With DFT (r2SCAN), we obtain for O_i near the a-HfO2/a-InGaZn4O7 interface (0.5 Å into the amorphous InGaZn4O7 from interface 1, bonded to 1 Ga + 1 In + 2 Zn at charge 0, bonded to 1 Ga + 1 In + 2 Zn at charge -2) (remark: one site in one model; the glass itself may hold the carrier; includes a wider rearrangement of the stack; the defect moves or rebonds away from this site; the same calculation in HSE06 missed its lab check) an ε(0/-2) − E_VBM, a-InGaZn4O7 of 0.94 eV.
With DFT (LDA), we obtain for La-V co-doped m-HfO2 (P21/c), 3.12 cat% La and 3.12 cat% V (fully relaxed, single Hf30LaVO64 SQS) (remark: not checked against measurements) an energy relative to the polar orthorhombic Pca2_1 phase of -39.1 meV per formula unit.
Calculations on CH4* dissociating to CH3* + H* on Al/Cu-terminated θ-CuAl2(101) with rev-vdW-DF2 (remark: not checked against measurements) yield a reaction energy with each species adsorbed separately of 0.14 eV.
With LAK on r2SCAN geometries, we obtain for an O atom (bonded to 4 Ga; to 3 Ga without the defect; 3.82 Å from the defect) at an O vacancy (charge +2; the missing O was bonded to 3 Ga; nearest metals Ga at 1.7 Å, Ga at 2.1 Å, Ga at 2.8 Å, Ga at 3.1 Å and Ga at 3.6 Å) in amorphous form of Ga2O3 (remark: such values missed their lab check; a learned potential made the glass; includes a lasting rearrangement of the glass) a NQCC C_Q for ¹⁷O of 3.33 MHz.
Calculations on a barium atom occupying a molybdenum lattice site in 2H-MoSe2 (space group P6_3/mmc) with r2SCAN+rVV10 yield a QTAIM charge of the Ba atom with the defect in the +1 charge state of 1.17 e.
With rev-vdW-DF2, we obtain for loss of CH2CHCH2 from Al(CH3CH(CH2)CH3)2(CH2CHCH2)* to give Al(CH3CH(CH2)CH3)2* + CH2CHCH2* on Al-terminated NiAl(100) (remark: this method missed its lab check) a transition-state energy relative to the adsorbed reactant of 0.26 eV and an E_TS relative to the gas-phase reactant of -2.79 eV.
Calculations on an ordered monolayer of the amine C8H19N (R-NH2 → RNH2*, R = octyl) on unmodified ZrN (100) surface (coverage 3.82 molecules nm⁻², 2 per surface cell) with optB88-vdW on rev-vdW-DF2 geometries (remark: this kind of calculation missed its lab check; such changes were mostly too negative; noisy by about 0.05 eV; its size may be too small, as electrons can leak through the layer) yield a ΔΦ of -1.10 eV.
Calculations on vacancy-mediated migration of tantalum in AlSc (space group Pm-3m) (at an Al lattice site with a paired Al vacancy, rich limits bounded by the pure elements or by spontaneously forming vacancies, no competing compounds included) with RPBE on r2SCAN geometries (remark: the same calculation in r2SCAN missed its lab check; the whole cell distorts, so it may depend on the cell's size; an upper bound; diffusion in real samples may be far faster) yield a Q with thermal equilibrium vacancies (Sc-rich limit) of 3.05 eV and a Q with thermal equilibrium vacancies (Al-rich limit) of 3.92 eV.
With DFT (r2SCAN), we obtain for Mn migration by the vacancy mechanism in TaN (space group P-62m) (on Ta's site, paired with a vacancy of Ta) (remark: this method missed its lab check; may not be converged with the cell's size) a diffusion activation energy at constant vacancy concentration of 4.35 eV.
With rev-vdW-DF2, we obtain for the reaction Co(iPr-amd)2* + H* → Co(iPr-amd)* + HiPr-amd* on Co(0001) (HiPr-amd: N,N'-diisopropylacetamidine, iPr-amd: N,N'-diisopropylacetamidinate) (remark: DFT didn't follow the whole path) a d_TS(Co-N), breaking bond of 3.71 angstrom, a transition-state net Bader charge of the adsorbate of -0.52 e and a ZPVE correction to the forward barrier height of -0.08 eV.
With DFT (r2SCAN), we obtain for an O atom (bonded to 2 In and 1 Ga; 3.83 Å from the defect) at interstitial H (charge -1; as H on metal; nearest metals Ga at 1.8 Å, In at 1.9 Å, In at 3.0 Å, In at 3.6 Å and In at 3.7 Å) in a-In-Ga-O (cation ratio In:Ga = 1:1) (remark: not checked against measurements; a learned potential made the glass; usually not the lowest form at this charge; includes a lasting rearrangement of the glass; without the cell's charged background, about 0.2 eV higher per unit of positive charge; with the core hole its sign may differ) an initial-state O 1s core-level shift (CLS) from the mean O binding energy in the defect-free film of -0.16 eV and an initial-state contribution to the O 1s binding energy shift, referenced to the same atom with no defect present of -0.12 eV.
With HSE06 ΔSCF on r2SCAN geometries, we obtain for a magnesium atom occupying a gallium lattice site paired with an oxygen atom occupying an arsenic lattice site in zincblende GaAs (charge 0, atom: Mg with 1 O at 2.00 Å and 3 As at 2.60 to 2.64 Å, part of the defect) (remark: such values missed their lab check, which had only other elements; one k-point can split like atoms by about 0.3 eV; the frozen core may make Mg's shifts 10 to 20% too large) a Mg 2p core-level binding energy shift relative to substitutional Mg on the Ga site in charge state -1 of 1.11 eV.
With DFT (r2SCAN), we obtain for AlMo3 (space group Pm-3n) (structure type Cr3Si, tensile axis ∥ [100], other σ_ij = 0) (remark: past the first instability in r2SCAN) a strain perpendicular to both the pulling direction and [010] at 20% axial extension of -3.2 %, a strain perpendicular to both the pulling direction and [010] at 22.5% axial extension of -3.6 %, a strain perpendicular to both the pulling direction and [010] at 25% axial extension of -3.9 %, a strain perpendicular to both the pulling direction and [010] at 27.5% axial extension of -4.1 %, a strain perpendicular to both the pulling direction and [010] at 30% axial extension of -4.4 % and a strain perpendicular to both the pulling direction and [010] at 32.5% axial extension of -4.7 %.
With ωB97M-V/C-PCM//B3LYP-D4, we obtain for the aqueous Si(OSiH3)F2-OSiH3 + HF2⁻ reaction (Si–O cleavage, SiO2 cluster model) (microsolvated by 6 extra waters, 1 mol/L etchant, associative route) (remark: this method missed its lab check) a fourth transition-state free energy with respect to infinitely separated reactants (silicon–oxygen bond cleavage, 25 °C) of 13.3 kJ mol⁻¹ and a free energy of the product complex with respect to the isolated reactants at 25 °C of -0.6 kJ mol⁻¹.
Calculations on a Sn atom (in C7H19N2Sn; bonded to 2 N and C, and to 2 O of the surface) of the adsorbed product of the step O-H* + Sn(iPr)(NMe2)3 → O-Sn(iPr)(NMe2)2* + HNMe2 on (0001) face of wurtzite-structure ZnO after hydroxylation, carrying 5.6 OH bridges per nm² (surface coverage 0.92 nm⁻²) with HSE06 ΔSCF on r2SCAN+rVV10 geometries (remark: its lab check passed, but had no case like this; the slab has an unscreened polarization field; the slab's own field lowers the top's lines by roughly 0.2 eV against the substrate's; its calibration, in a metal, may not carry over; the product may have lower forms) yield a Sn 3d5/2 BE (vs. E_vac of the adsorbate-free surface, one-point calibration to experiment) of 489.55 eV.
With DFT (r2SCAN), we obtain for a scandium atom occupying a boron lattice site in c-BAs (net spin moment: 1 μB for charge +1, 0 μB for charge 0) (remark: it has rearranged away from the named sites; other motions may carry the capture; one charge would lose its carrier to a band; from an extrapolated curve; such barriers missed their lab check, and real ones can be far lower) a Marcus barrier for electron capture in charge state +1 of 0.98 eV.